| Crystal | Symmetry | Case | Functional | Computed Eg^dir (G0W0, no excitonic effects) [eV] |
|---|---|---|---|---|
| BiNaO₂ | C2/c | gap: G0W0 | G0W0 from r2SCAN | 2.54 |